the product complex of the gas-phase protolysis MoHCp(CO)3 + N2H4 → MoH(NH2NH)(CO)3 + CpH (total electron spin 0) was studied in r2SCAN-D4//ωB97X-D3(BJ) (remark: not checked against measurements), where its enthalpy at 298 K with respect to the infinitely separated reactants equals 80.6 kJ/mol.

A Zn atom (bonded to 6 O; 3.62 Å from the defect) at an O vacancy (charge 0; the missing O was bonded to 2 In and 2 Zn; nearest metals Zn at 1.4 Å, Zn at 1.5 Å, In at 2.4 Å, In at 2.6 Å and Zn at 3.6 Å) in amorphous mixed oxide of indium, gallium and zinc in the atomic proportions 3:1:1 was studied in DFT (r2SCAN) (remark: not checked against measurements; a learned potential made the glass; with the core hole its sign may differ), where its initial-state Zn 1s core-level binding energy shift relative to the Zn average in the defect-free film equals -0.18 eV and its Zn 1s BE shift (initial state only, same atom, defective minus pristine) equals -0.06 eV.

Within r2SCAN on HSE06 geometries, Zn on Ti's site in anatase TiO2 (I41/amd) (charge -1, spin 1/2, about C2v symmetry, nucleus: Ti with 6 O at 1.84 to 2.07 Å, 2.07 Å from the atom with the most spin, mean of 2 alike) (remark: this charge is never the stable one; in a test radical the isotropic part was over 25% off the all-electron value) is found to have an isotropic HFCC of titanium-47 of 4.97 MHz and a ⁴⁷Ti anisotropic hyperfine coupling b (A∥ = a + 2b) of -0.23 MHz.

Hf replacing Zn (HfZn) in MgZn7Se8 (F-43m, No. 216) (atomically ordered alloy, substitution at the 4b Wyckoff site, 4 neighbouring Se atoms, average site–Se distance 2.47 Å) was studied in DD-RSH-CAM (remark: a lower state may be missing), where its ZPL position for hole capture by a center of charge +1 equals 2.03 eV, its dFC (hole capture, initial charge state +1) equals 0.31 eV, its average phonon energy for hole capture in charge state +1 equals 26 meV, its HR factor S, lower limit (h⁺ capture, charge state +1) equals 11.8, its classical energy barrier for hole capture by multiphonon emission at charge +1 equals 2.42 eV and its emission peak energy for radiative hole capture in charge state +1 equals 1.72 eV.

a single Mg adatom at a type-A step edge (square microfacet) of Ru(0001) was studied in transition-state theory on r2SCAN+rVV10 with PBEsol's prefactor (remark: this method missed its lab check on barriers; the slab's magnetism may be an artefact), where its periphery-diffusion hopping rate per path along the foot of the step at 25 °C equals 4.6e+07 s⁻¹, its periphery-diffusion hopping rate per path along the foot of the step at 100 °C equals 4.6e+08 s⁻¹, its periphery-diffusion hopping rate per path along the foot of the step at 250 °C equals 6.3e+09 s⁻¹ and its periphery-diffusion hopping rate per path along the foot of the step at 400 °C equals 2.7e+10 s⁻¹.

Within PBEsol on r2SCAN geometries, the recoil ejection of F from the surface of OH-terminated a-InGaZnO4, reconstructed, then dosed with HF at 5.2 nm⁻² (F knocked outward at 0° to the surface normal, starting 0.69 Å below the highest atom, 1 F-Zn bond to the substrate, 1.16 nm² supercell at 0 K) (remark: not checked against measurements; a learned potential made the glass) is found to have an E_removal (neutral F to infinite separation, unrelaxed) of 6.06 eV.

Within r2SCAN on r2SCAN+rVV10 geometries, a surface Ti atom (bonded to H and 9 Ti, and to 2 O and C of the adsorbate; 0.5 Å above the adsorbate-free surface's top heavy atom) beside reacted acetylacetone (enol) (split into C5H7O (on Ti), O (on Ti) and H (on Ti)) on bare Ti(0001) surface (surface coverage 0.84 nm⁻²) (remark: other products may be lower) is found to have a Ti Bader charge (ground state) of 1.20 e and a Bader charge on Ti in the core-hole state, including the charge of the hole of 0.71 e.

Nb replacing Ga (NbGa) in GaN (charge +1, spin 1/2, about C1 symmetry, nucleus: N with 3 Ga at 1.97 to 1.98 Å and 1 Nb at 2.05 Å, 2.05 Å from the atom with the most spin) was studied in hybrid DFT (HSE06), where its ¹⁴N HFC principal value Aii (lowest in magnitude) equals 0.36 MHz, its principal component of A(¹⁴N) with the second-largest magnitude equals -4.87 MHz, its largest-magnitude principal component of the nitrogen-14 hyperfine interaction equals -5.19 MHz and its core polarisation term of the ¹⁴N isotropic HFCC equals -0.56 MHz.

Within r2SCAN-D4//ωB97X-D3(BJ), the prereaction complex for the ligand exchange HfH3(CH3O)(g) + BH3(g) → HfH4(g) + BH2OCH3(g) (total electron spin 0) (remark: not checked against measurements) is found to have an enthalpy at 298 K with respect to the infinitely separated reactants of -249.1 kJ/mol.

The ligand transfer F* + B(CH3)3 → CH3* + BF(CH3)2, which hands CH3 to a top Si atom (originally bonded to 3 O and 1 F) on F-covered α-cristobalite SiO2(101), 4.9 F per nm² (cell area 1.63 nm²) was studied in r2SCAN+rVV10, where its QTAIM charge of the reacting Si atom in the transition state equals 3.31 e, its QTAIM charge of the reacting F atom in the transition state equals -0.89 e, its QTAIM charge of the reacting B atom in the transition state equals 2.09 e and its QTAIM charge of the reacting C atom in the transition state equals -0.85 e.

anatase TiO2 (I41/amd) with H/(H+O) = 0.781% (4.6×10²⁰ cm⁻³) (periodic dopants in the neutral charge state, lattice vectors of the r2SCAN-relaxed undoped host, spin-orbit effects omitted) was studied in TASK on r2SCAN geometries (remark: the same calculation in HSE06 missed its lab check), where its calculated host band gap change from the same number of free electrons alone (jellium countercharge, no dopant atoms) equals 0.027 eV, its optical effective mass of the undoped host with the same number of electrons added in a jellium background equals 0.812 m0 and its Drude plasma frequency of the pristine host with the same electron concentration and a uniform compensating background equals 0.881 eV.

Within RPBE//r2SCAN+rVV10, the etch step *TaO + *F → TaOF(g) (the Ta is an adatom, and takes F from the terrace) on Ta(110) with 0.8×10¹⁴ F/cm² on its terrace (cell area 1.23 nm²) (remark: not checked against measurements; a higher saddle may lie on the way; its electronic state is in doubt) is found to have a reaction barrier of 0.21 eV.

The etch step (*GeH)(*Si)2SiH + H(g) → (*GeH)(*Si)SiH2 + *Si• (H• breaking the Si-Si back bond) on Si0.5Ge0.5(100)(2×1) with two H per dimer (one on each atom) (at a site with one Si that starts bonded to H at 1.49, Si at 2.35, Si at 2.36 and Ge at 2.46 Å, whose 2.36 Å bond breaks, 1.22 nm² cell) was studied in r2SCAN+rVV10 (remark: its k-points omit Γ, so the gap may be too wide; one random arrangement of the alloy), where its highest occupied level of the slab relative to the vacuum level before reaction equals -5.06 eV and its E_LUMO (slab, before reaction, vs. vacuum) equals -3.38 eV.

Within optB88-vdW//rev-vdW-DF2, the surface reaction H2O* → OH* + H* over Ir(211) in the presence of 1.6 adsorbed acac groups per nm² (1.82 nm² cell, acac: acetylacetonate) (remark: the same calculation in rev-vdW-DF2 missed its lab check on clean surfaces' barriers; the layer has a lower arrangement that the search missed; counts from the reactant's rearranged layer; the top may be too high, as its layer is in a higher form than the reactant's; the search may have missed a lower arrangement of the layer) is found to have a reverse reaction barrier with respect to separately adsorbed products of 1.28 eV.

The band of the symmetric Mo-F stretch of F bonded to three Mo (one mode per cell) at the reacting site before the step F* + SiF3* → SiF4 (earlier: SiF4 dissociates at its bond to F) on pristine Mo(110) (simulation cell of 1.1 nm²) was studied in r2SCAN+rVV10, where its mean internuclear distance r of the bonds taking part in the stretch equals 2.188 Å and its k∥ (Cartesian, interatomic, along the bond) equals 5.5 eV/Å².

Within B3LYP-D4/C-PCM with no outer waters, the [CeBr(H2O)8]3+ cation in aqueous media (tricapped trigonal prismatic, singlet) is found to have a length of the O–H bond to the most positive H atom of 0.972 Å, a ZPE of 511.7 kJ/mol and a coordination number of Ce of 9.

Within PBEsol on HSE06 geometries, W replacing Hf (WHf) in ferroelectric orthorhombic HfO2 (charge -3, spin 1/2, about C1 symmetry, nucleus: Hf with 7 O at 2.04 to 2.51 Å, 2.94 Å from the atom with the most spin) (remark: the electron may be partly the host's own) is found to have a Voronoi spin population of the atom of -0.005 electrons.

Within hybrid DFT (HSE06), an O dangling bond (backed by one Si) with added CH3 near the interface of SiO2 on the polar faces of 4H-SiC (3.3 Å into the amorphous SiO2 from interface 1, the Si face, (0001), of 4H-SiC against SiO2) (remark: one site in one model; the site was built around H, so may be tight; a lower structure may be missing; not checked against measurements) is found to have a binding energy with respect to a gas-phase CH3 radical, positive when bound, with charge q = 0 before and after of 3.19 eV, a binding energy (positive if bound) relative to a free CH3 radical (Fermi level at the VBM of 4H-SiC) of 4.56 eV, a binding energy (positive if bound) relative to a free CH3 radical (Fermi level at mid-gap of 4H-SiC) of 2.72 eV and a binding energy (positive if bound) relative to a free CH3 radical (Fermi level at the CBM of 4H-SiC) of 1.15 eV.

gaseous CoH(CO)2 (name: dicarbonylhydridocobalt) was studied in G0W0@ωB97X-D3(BJ)//ωB97X-D3(BJ) (remark: not checked against measurements), where its BE of occupied level 7 (levels counted from the highest, degeneracies grouped) equals 10.7 eV, its BE of occupied level 8 (levels counted from the highest, degeneracies grouped) equals 11.1 eV, its BE of occupied level 9 (levels counted from the highest, degeneracies grouped) equals 15.4 eV, its BE of occupied level 10 (levels counted from the highest, degeneracies grouped) equals 15.7 eV, its BE of occupied level 11 (levels counted from the highest, degeneracies grouped) equals 16.7 eV and its BE of occupied level 12 (levels counted from the highest, degeneracies grouped) equals 16.9 eV.

N replacing O (NO) in alpha-quartz GeO2 (spin state with total moment 2 μB for defect charge +1 and 1 μB for defect charge 0) was studied in hybrid DFT (HSE06) (remark: the same atoms are lower as another defect; such values missed their lab check), where its 0 K emission peak width (FWHM) for capture of a CBM electron by the +1 charge state equals 0.60 eV.

Within DFT (r2SCAN), an In atom (neighbours O at 2.05, 2.13, 2.15, 2.20, 2.30 and 2.34 Å; nearest metal In at 3.06 Å) in a-InZnO (In:Zn = 5:1) (quenched, defect-free, sample ID 5) (remark: not checked against measurements; a learned potential made the glass) is found to have an initial-state In 1s core-level binding energy shift relative to the In average in the defect-free film of 0.01 eV.

Within ωB97M-V/SMD//B3LYP-D4, the second intermediate in the aqueous cleavage of the Si-O bond of Si(CF3)(OH)2-OSiH3 (a cluster model of a low-k film or a silane's monolayer) by H3PO4 (3 further explicit waters, etchant at 1 mol/L, associative path; at this point: adduct) is found to have a Si-O Wiberg bond order (bond to the leaving group) of 0.39, an intrinsic atomic orbital (IAO) charge on the Si center of 1.75 e and an IAO charge on the leaving O of -0.85 e.

Within PBE0-D3(BJ)/SMD//B3LYP-D4, the aqueous cleavage of the Ge-S bond of Ge(OH)3-SGeH3 (a cluster model of sulfur-passivated germanium) by HF (explicit solvation by 3 further H2O, 1 mol dm⁻³ etchant, by an associative mechanism) (remark: this method missed its lab check; no saddle was found, so a constrained structure stands in for it) is found to have a Gibbs free energy of TS3 (Ge-S bond cleavage) relative to the separated reactants at 25 °C of 66.0 kJ/mol.

An In atom (bonded to 4 O; 3.92 Å from the defect) at interstitial H (charge -1; as H on metal; nearest metals In at 1.8 Å, In at 2.1 Å, In at 2.3 Å, In at 2.8 Å and In at 3.5 Å) in a-InGaO (In:Ga = 3:1) was studied in LAK on r2SCAN geometries (remark: such values missed their lab check, which had only other elements; a learned potential made the glass; usually not the lowest form at this charge), where its ¹¹⁵In nuclear quadrupole coupling constant (C_Q) equals -283 MHz.

Within DFT (r2SCAN), a Zn atom (bonded to 4 O; 2.94 Å from the defect) at interstitial H (charge +1; as a hydroxyl; nearest metals Zn at 2.3 Å, Zn at 2.5 Å, Zn at 2.5 Å, In at 2.6 Å and Zn at 2.7 Å) in amorphous In-Zn oxide (In:Zn = 1:2) (remark: not checked against measurements; a learned potential made the glass; without the cell's charged background, about 0.2 eV higher per unit of positive charge; with the core hole its sign may differ) is found to have an initial-state Zn 1s core-level binding energy shift relative to the Zn average in the defect-free film of -0.45 eV and a Zn 1s BE shift (initial state only, same atom, defective minus pristine) of 0.14 eV.

Within rev-vdW-DF2, F(ads) as an atomic adsorbate on Al-terminated NiAl(100) is found to have a nearest surface Al distance from adsorbate F of 1.69 Å.

Within binary-encounter-Bethe (BEB) theory on G0W0 levels//ωB97X-D3(BJ), gaseous InMe2(iPr) (name: isopropyldimethylindium) (remark: not checked against measurements) is found to have a total electron impact ionisation cross-section at 70 eV of 20.7 Å², a total electron impact ionisation cross-section at 100 eV of 20.0 Å², a total electron impact ionisation cross-section at 200 eV of 15.8 Å², a total electron impact ionisation cross-section at 500 eV of 9.36 Å² and a total electron impact ionisation cross-section at 1000 eV of 5.70 Å².

Within r2SCAN ΔSCF on HSE06+D3(BJ) geometries, an O atom (bonded to 3 Hf at 1.97 to 2.07 Å; 2.5 Å from the defect's centre; 6.5 Å into the amorphous HfO2 from the other interface) at an O vacancy (charge 0; 5.1 Å into the amorphous HfO2 from the interface) in a stack of amorphous HfO2 film on a monolayer of MoS2 (remark: atoms' shifts narrowly missed their lab check; one small model of the interface) is found to have an O 1s chemical shift from the average binding energy in the bulk-like region of the amorphous HfO2 in the absence of the defect of 0.17 eV.

Within DFT (r2SCAN), interstitial B at the Σ9 (221)[1-10] symmetric tilt grain boundary in fluorite CoSi2 (areal solute density 0.79 atoms/nm²) (remark: not checked against measurements; the solute's site lies off the boundary plane) is found to have a most-stable-site segregation energy, bulk CoSi2 same-site reference, negative when bound of -0.01 eV.

Within DFT-LDA, La,Ti-codoped polar orthorhombic (Pca2_1) Hf0.5Zr0.5O2 with La on 12.5% and Ti on 6.25% of the cation sites and compensating vacancies on 3.12% of the O sites (0 GPa, Hf13Zr13La4Ti2O62 quasirandom supercell, single configuration, single domain, 1-axis on the long axis, 3-axis on the polarization vector as defined from cubic fluorite) (remark: not checked against measurements; the polar phase is strongly distorted) is found to have an elastic constant C44 of 62 GPa, an elastic constant C55 of 55 GPa and an elastic constant C66 of 79 GPa.

Within transition-state theory on rev-vdW-DF2//r2SCAN+rVV10, the etch step (*N)2(*NH)SiH + H2O(g) → (*N)2SiH(OH)···*NH2 (H2O adding across the Si-N back bond (to *NH)) on β-Si3N4(0001) with 6.0 Si-H and 6.0 NH per nm² (1.50 nm² cell) (remark: r2SCAN+rVV10 missed its lab check on barriers) is found to have a log₁₀ of the barrier-crossing rate (s⁻¹ per free site) from the gas phase at 25 °C and 1 Torr of -16.8, a log₁₀ of the barrier-crossing rate (s⁻¹ per free site) from the gas phase at 250 °C and 1 Torr of -8.9, a log₁₀ of the barrier-crossing rate (s⁻¹ per free site) from the gas phase at 600 °C and 1 Torr of -4.6, a log base 10 of the per-second reaction rate constant of the adsorbed species at 25 °C of -11.9, a log base 10 of the per-second reaction rate constant of the adsorbed species at 250 °C of -1.8 and a log base 10 of the per-second reaction rate constant of the adsorbed species at 600 °C of 3.5.

the reaction Cu(dmap)2* → Cu(CH3N(CH3)CH2C(CH3)O)(dmap)* + H* on Al-terminated θ-CuAl2(001) precovered with 16.4 H per nm² (1.83 nm² cell, dmap: 1-dimethylamino-2-propoxide) was studied in optB88-vdW//rev-vdW-DF2 (remark: the same calculation in rev-vdW-DF2 missed its lab check on clean surfaces' barriers; the saddle has no imaginary mode on a rigid slab; the surface itself rearranges; the layer rearranges into a higher form than its reference, and a lower one may exist; may include a further rebuilding of the surface; the clean surface was searched harder than the layer), where its change in transition-state energy from the clean surface, with both energies relative to the gas equals 1.83 eV.